Q: What does r²SCAN+rVV10 give for the etch step (*O)SiF3 + HF(g) + HF(g) → *OH + HF(g) + SiF4(g) (HF breaking the last Si-O back bond, with a second HF as the proton's relay; once the site has reacted with 1 HF) on low-quartz SiO$_2$ (0001) surface capped with F at 9.7 atoms per nm² (1.44 nm² cell) (remark: one edge is a state of the slab's back)?
A: The theoretical thin-slab energy gap before the reaction step, taking surface states into account is 6.56 eV and the theoretical gap between the highest occupied and lowest unoccupied levels of the thin slab, surface states included, after the step and loss of any gaseous product is 6.48 eV.

Q: What does r²SCAN+rVV10 give for the reaction O-H* + HfCp(NMe2)3 → O-Hf(C5H5)(NMe2)2* + HNMe2 (first ligand exchange) on non-crystalline Ta$_2$O$_5$ bearing 4.7 surface OH groups per nm² (1.27 nm² cell) (remark: one patch of a glass that a learned potential made)?
A: The theoretical E$_{LUMO}$ − E$_{HOMO}$ of the thin slab before the step (surface states counted) is 3.73 eV and the theoretical E$_{gap}$ (thin slab, incl. surface states, after reaction, any gas product removed) is 2.45 eV.

Task: estimate the HSE06-D3(BJ)//r²SCAN+rVV10 result for the reaction H(g) + CH3* → CH4(g) (abstraction by a radical) at a surface C atom on (000-1) surface of 4H-SiC with H adsorbed on the remaining sites (a neighbouring C bears H, 0.98 nm² cell) (remark: its k-points omit Γ, so the gap may be too wide).
Answer: theoretical E$_{LUMO}$ − E$_{HOMO}$ of the thin slab before the step (surface states counted) 3.80 eV, slab HOMO energy vs. vacuum before reaction -4.62 eV, pre-reaction slab LUMO (vs. vacuum) -0.81 eV, theoretical thin-slab E$_g$ at the TS including surface states 2.60 eV, theoretical E$_{gap}$ (thin slab, incl. surface states, after reaction, any gas product removed) 1.93 eV and slab HOMO energy vs. vacuum after reaction (any gas-phase product removed) -4.64 eV

Task: estimate the r²SCAN+rVV10 result for the etch step (*Si)GeF3 + H2O(g) → *SiH + GeF3(OH)(g) (H2O breaking the last Ge-Si back bond) on H-terminated Si(111) (one H per surface Si atom) (1.15 nm² cell) (remark: its k-points omit Γ, so the gap may be too wide).
Answer: theoretical thin-slab energy gap before the reaction step, taking surface states into account 1.43 eV, theoretical E$_g$ of the thin slab at the TS, surface states included 1.44 eV and theoretical gap between the highest occupied and lowest unoccupied levels of the thin slab, surface states included, after the step and loss of any gaseous product 1.43 eV

Task: estimate the HSE06-D3(BJ)//r²SCAN+rVV10 result for the etch step (*N)3Si(NH2) + HCl(g) → (*N)3SiCl + NH3(g) (HCl replacing NH2) on Si$_3$N$_4$ (amorphous, surface NH$_2$: 4.3 nm⁻², surface NH: 4.3 nm⁻²) (at the Si that starts bonded to N at 1.73, N at 1.73, N at 1.79 and N at 1.79 Å, whose 1.73 Å bond breaks, 1.16 nm² cell) (remark: its edge-sharing tetrahedra may be unusually reactive; one patch of a glass that a learned potential made; one site of one small amorphous model; the surface is metastable, as it has a lower form).
Answer: theoretical gap between the highest occupied and lowest unoccupied levels of the thin slab, surface states included, after the step and loss of any gaseous product 4.58 eV, highest occupied energy level of the slab relative to vacuum after the reaction step and removal of any gaseous product -5.63 eV and vacuum-aligned lowest unoccupied level of the product slab, free of gaseous products -1.05 eV

Task: estimate the HSE06-D3(BJ)//r²SCAN+rVV10 result for the etch step (*GeH)(*Si)2SiF + HF(g) + H2O(g) → (*GeH)(*Si)SiF2 + *SiH + H2O(g) (HF breaking the Si-Si back bond, with H2O as the proton's relay) on Si$_{0.5}$Ge$_{0.5}$(100)-2×1 with one H saturating the dangling bond of each dimer atom (at the Si that starts bonded to F at 1.62, Si at 2.35, Si at 2.36 and Ge at 2.46 Å, whose 2.36 Å bond breaks, 1.22 nm² cell) (remark: its k-points omit Γ, so the gap may be too wide; one random arrangement of the alloy).
Answer: theoretical thin-slab energy gap before the reaction step, taking surface states into account 2.00 eV, slab HOMO energy vs. vacuum before the reaction step -5.46 eV, E$_{LUMO}$ (slab, before reaction, vs. vacuum) -3.45 eV, theoretical E$_g$ of the thin slab at the TS, surface states included 1.90 eV, theoretical gap between the highest occupied and lowest unoccupied levels of the thin slab, surface states included, after the step and loss of any gaseous product 2.16 eV and highest occupied energy level of the slab relative to vacuum after the reaction step and removal of any gaseous product -5.61 eV

Q: What does HSE06-D3(BJ)//r²SCAN+rVV10 give for the etch step *NH + HCl(g) → Cl (on 1 Ga) + *NH-H (HCl splitting its H-Cl bond) on OH/H-terminated GaN(10-10) (one OH per surface Ga, one H per surface N) (0.99 nm² cell)?
A: The theoretical thin-slab energy gap before the reaction step, taking surface states into account is 3.84 eV, the slab HOMO energy vs. vacuum before the reaction step is -7.14 eV, the E$_{LUMO}$ (slab, before reaction, vs. vacuum) is -3.30 eV, the theoretical gap between the highest occupied and lowest unoccupied levels of the thin slab, surface states included, after the step and loss of any gaseous product is 3.83 eV, the highest occupied energy level of the slab relative to vacuum after the reaction step and removal of any gaseous product is -7.48 eV and the vacuum-aligned lowest unoccupied level of the product slab, free of gaseous products is -3.64 eV.

Q: What does HSE06-D3(BJ)//r²SCAN+rVV10 give for the etch step (*Ge)3GeCl + NH3(g) → (*Ge)3Ge(NH2) + HCl(g) (NH3 replacing Cl) on Ge(111), with one Cl on each top Ge atom (1.25 nm² cell) (remark: its k-points omit Γ, so the gap may be too wide; other bonds change too)?
A: The theoretical gap between the highest occupied and lowest unoccupied levels of the thin slab, surface states included, after the step and loss of any gaseous product is 1.74 eV, the highest occupied energy level of the slab relative to vacuum after the reaction step and removal of any gaseous product is -6.34 eV and the vacuum-aligned lowest unoccupied level of the product slab, free of gaseous products is -4.60 eV.

Q: What does r²SCAN+rVV10 give for the etch step CH3Cl(g) → CH3 (on 1 O) + Cl (on 1 Mg) (CH3Cl breaking its C-Cl bond) on clean MgO(100) (1.41 nm² cell)?
A: The theoretical thin-slab energy gap before the reaction step, taking surface states into account is 4.07 eV, the theoretical E$_g$ of the thin slab at the TS, surface states included is 2.50 eV and the theoretical thin-slab band gap including surface states with the products adsorbed is 3.55 eV.

Q: What does HSE06-D3(BJ)//r²SCAN+rVV10 give for the etch step HBr(g) → Br (on 1 Ga) + H (on 1 O) (HBr splitting its H-Br bond, starting over Ga and O) on fluorinated β-Ga2O3(010), with 2.9 terminal F and 8.7 bridging F per nm² (1.37 nm² cell) (remark: the surface is metastable, as it has a lower form)?
A: The theoretical thin-slab energy gap before the reaction step, taking surface states into account is 4.51 eV, the slab HOMO energy vs. vacuum before the reaction step is -9.85 eV, the E$_{LUMO}$ (slab, before reaction, vs. vacuum) is -5.34 eV, the theoretical E$_g$ of the thin slab at the TS, surface states included is 3.77 eV and the theoretical thin-slab band gap including surface states with the products adsorbed is 3.02 eV.

Q: What does HSE06-D3(BJ)//r²SCAN+rVV10 give for the etch step *ZrF4 + HCl(g) → *ZrF4-Cl + H (on 1 O) (HCl splitting its H-Cl bond) on fluorinated monoclinic ZrO2(-111), with 18.0 F per nm² (at a site with one Zr that starts bonded to O at 1.97, O at 1.99, O at 2.24, F at 2.02, F at 2.07, F at 2.16 and F at 2.36 Å, 1.33 nm² cell) (remark: the product is barely a minimum; the surface is metastable, as it has a lower form)?
A: The theoretical thin-slab band gap including surface states with the products adsorbed is 4.77 eV.

Task: estimate the HSE06-D3(BJ)//r²SCAN+rVV10 result for the etch step CH2F2(g) → CH2F (on 1 O and 1 Zn) + F (on 1 Zn) (CH2F2 breaking its C-F bond) on clean (10-10) face of ZnO in the wurtzite structure (1.34 nm² cell).
Answer: theoretical thin-slab energy gap before the reaction step, taking surface states into account 2.51 eV, slab HOMO energy vs. vacuum before the reaction step -6.72 eV, E$_{LUMO}$ (slab, before reaction, vs. vacuum) -4.21 eV, theoretical E$_g$ of the thin slab at the TS, surface states included 2.53 eV and theoretical thin-slab band gap including surface states with the products adsorbed 2.56 eV

Task: estimate the HSE06-D3(BJ)//r²SCAN+rVV10 result for a neutral Sn atom on Si's site in 4H-SiC(11-20) surface covered with H atoms (1.07 nm² cell) (remark: its k-points omit Γ, so the gap may be too wide).
Answer: theoretical gap of the thin slab with its surface states (with Sn in the fifth atomic layer) 4.10 eV, highest occupied level of the slab (with Sn in the fifth atomic layer, relative to vacuum) -5.80 eV and lowest unoccupied level of the slab (with Sn in the fifth atomic layer, relative to vacuum) -1.70 eV

Q: What does HSE06-D3(BJ)//r²SCAN+rVV10 give for the etch step *SnF + *O + HF(g) + HF(g) → *SnF-F + *O-H + HF(g) (HF splitting its H-F bond over SnF and O, with a second HF as the proton's relay) on fluorinated rutile SnO2(110), with 4.7 terminal F and 4.7 bridging F per nm² (1.29 nm² cell) (remark: sensitive to the slab's thickness)?
A: The theoretical thin-slab energy gap before the reaction step, taking surface states into account is 3.25 eV, the slab HOMO energy vs. vacuum before the reaction step is -10.97 eV and the E$_{LUMO}$ (slab, before reaction, vs. vacuum) is -7.72 eV.

Task: estimate the HSE06-D3(BJ)//r²SCAN+rVV10 result for the reaction AsH2C(CH3)3(g) → AsHC(CH3)3* + H* (dissociative adsorption; AsHC(CH3)3 goes to the In atom and H to the P atom) at two top atoms that surface each other across a trough (bare In and bare P) on clean (110) InP (1.47 nm² cell) (remark: its k-points omit Γ, so the gap may be too wide).
Answer: theoretical E$_{LUMO}$ − E$_{HOMO}$ of the thin slab before the step (surface states counted) 2.37 eV, slab HOMO energy vs. vacuum before reaction -5.83 eV, pre-reaction slab LUMO (vs. vacuum) -3.46 eV, theoretical thin-slab E$_g$ at the TS including surface states 2.22 eV and theoretical band gap of the thin slab with adsorbed products (surface states included) 2.14 eV

Q: What does HSE06-D3(BJ)//r²SCAN+rVV10 give for the reaction O-GaCl2* + H2O → O-GaCl(OH)* + HCl (co-reactant's ligand exchange; following O-H* + GaCl3 → O-GaCl2* + HCl; the grafted Ga is bonded to one O and one OH of the surface) on non-crystalline InGaZnO$_4$ bearing 6.9 surface OH groups per nm² (1.16 nm² cell) (remark: one patch of a glass that a learned potential made)?
A: The theoretical E$_{LUMO}$ − E$_{HOMO}$ of the thin slab before the step (surface states counted) is 3.31 eV, the slab HOMO energy vs. vacuum before reaction is -8.27 eV, the pre-reaction slab LUMO (vs. vacuum) is -4.97 eV, the theoretical thin-slab E$_g$ at the TS including surface states is 3.24 eV, the theoretical E$_{gap}$ (thin slab, incl. surface states, after reaction, any gas product removed) is 3.31 eV and the slab HOMO energy vs. vacuum after reaction (any gas-phase product removed) is -7.94 eV.